We ran DFT (r2SCAN) on Cu3MoAsSe3 (space group Cm, no. 8) and found that its ΔEf is -0.26 eV per atom. We ran DFT (r2SCAN) on V6O7 (space group R-3, no. 148) and found that its maximum magnetic moment on an individual atom is 1.87 μB, its spontaneous magnetization is 0.00 T and its energy of the lowest non-ferromagnetic order relative to the ferromagnetic state is -283 meV per magnetic atom. When the (111) surface of Aurivillius-phase strontium bismuth tantalate (space group Cmc21, no. 36) is calculated with DFT (r2SCAN), the surface energy σ is 0.99 J m⁻². When Li3Co4Al5 (space group P4/mmm, no. 123) is calculated with DFT (r2SCAN), the shear modulus μ is 50 GPa and the tensile modulus is 118 GPa. When Pt5ZnSe (space group P4/mmm, no. 123) is calculated with DFT (r2SCAN), the magnetic moment per atom is 0.00 μB/atom. We ran r²SCAN+U (on a learned potential's structures, which DFT didn't relax again where its forces were small, with any size correction from that potential's own relaxations) on nickel oxide (space group P63/mmc, no. 194) (ion: O, by: vacancy, directions: 1) and found that its Em(V_O) along the lowest-barrier path is 2.00 eV. When PbSnNb2S4 (space group R-3m, no. 166) is calculated with r²SCAN+rVV10, the ΔEf is -1.01 eV per atom. When TlV8Se14S2 (space group Pm, no. 6) is calculated with DFT (r2SCAN), the ΔEf is -0.85 eV per atom. We ran the study of adsorption in HSE06 (starting from r²SCAN's structures) on the (101) surface of ScPt2In2 (space group Pmmn) and found that its DFT-HSE06 adsorption energy of atomic hydrogen is -0.51 eV, its DFT-HSE06 adsorption energy of atomic sulfur is -1.67 eV and its HSE06 adsorption energy difference ΔE_H* − ΔE_S* is 1.17 eV. We ran r²SCAN+rVV10 on a neutral vacancy on the Se sublattice in Ba5PtSe4 (space group I4/m, no. 87) and found that its change in net magnetic moment per vacancy is 0.00 μB. We ran r²SCAN+rVV10 on Tl2YSb4O12Cl (space group P-31c, no. 163) and found that its average volume per atom is 15.9 Å3/atom. We ran DFT (r2SCAN) on Y2NiSi3 (space group C2221) and found that its K0 is 113 GPa. We ran DFT (r2SCAN) on the (100) surface of AuBe5-type HfNi5 and found that its work function Φ is 4.72 eV. When ZnIn2GeN4 (space group Pmn21) is calculated with DFT (r2SCAN), the magnetic moment per atom is 0.00 μB/atom. We ran DFT (r2SCAN) on RuBe2H6 (space group R-3) and found that its theoretical density is 2.99 g/cm³ and its cohesive energy is 3.21 eV per atom. When Pb8ThZr6TcO24 (space group R3, no. 146) is calculated with DFT (r2SCAN) (remark: with spin-orbit coupling), the energy above the convex hull of competing phases is 82 meV/atom.